r2SCAN predicts that hexagonal Nb2Cr3Si in P63/mmc, hexagonal has a unit cell dimension a of 4.831 Å and a unit-cell parameter c of 8.124 Å.